Computed values

When an O atom (bonded to 1 In and 2 Ga; 3.45 Å from the defect) at an O vacancy holding one H (charge +1; as H on metal; the missing O was bonded to 2 Ga and 1 Zn; nearest metals Ga at 1.8 Å, Zn at 2.0 Å, Ga at 2.7 Å, Zn at 3.1 Å and Zn at 3.6 Å) in amorphous InGaZnO4 of low density (5.24 g/cm³) is calculated with HSE06 on r2SCAN geometries (remark: such values missed their lab check; a learned potential made the glass), the quadrupole coupling C_Q of ¹⁷O is 5.95 MHz.